First-principles data

Crystal; Space group; Case; Method; Result
MoTlOCl4; C2, #5; +0.75% biaxial strain in the (100) plane; r²SCAN+rVV10; "distance from O to its farthest first-shell neighbor 1.686 angstrom; lattice strain Δd/d0 of the (100) planes -0.800 %"
AuAgIn3Sn; Pmm2, #25; at 3 GPa; HSE06 hybrid DFT; lowest zone-center optical phonon frequency (negative if imaginary) 50.91 1/cm